* gaseous iPrCpH, name: 1-isopropylcyclopentadiene: binary-encounter-Bethe (BEB) theory on G0W0 levels//ωB97X-D3(BJ) (remark: this method missed its lab check) peak electron-impact total ionization cross section (TICS) 21.2 Å²
* hexagonal La2O3 (P-3m1), Fe on the La site (FeLa), charge +2, spin 7/2, about Cs symmetry, nucleus: La with 7 O at 2.34 to 2.72 Å, 3.41 Å from the atom with the most spin, mean of 2 alike: HSE (remark: hardly checked against measurements for such a metal; the isotropic part lacks core polarization) ¹³⁹La A-tensor principal component (smallest in magnitude) 3.42 MHz, lanthanum-139 principal hyperfine constant A_2 (second largest in magnitude) 3.55 MHz, largest-magnitude principal value of the ¹³⁹La hyperfine tensor 5.12 MHz
* bare Ge(100), with buckled dimers (p(2×2)), gain peak (mostly the rock of CH3 bonded to N; the lower in wavenumber of 2 such) in the infrared difference spectrum (after less before, reacting groups only, field normal to the surface, 20 cm-1 line width) of the step Hf(NEtMe)4 → Hf(NEtMe)3* + NEtMe*, 1.3 nm² cell: r²SCAN+rVV10 (remark: the product may have lower forms) harmonic frequency 1161 cm⁻¹
* reaction WCl5* → WCl4* + Cl* on Si-terminated tetragonal WSi2(112) precovered with 4.8 CH3 per nm², A = 1.24 nm²: harmonic transition-state theory on r²SCAN+rVV10//rev-vdW-DF2 (remark: the same calculation in rev-vdW-DF2 missed its lab check on clean surfaces' barriers; the surface itself rearranges; the layer rearranges into a higher form than its reference, and a lower one may exist; getting through the layer probably has a higher barrier; may be too fast, as any rise to the separated fragments isn't counted) log10 of the unblocked reaction probability per gas-surface encounter at 300 °C (no blocking by the layer) -8.0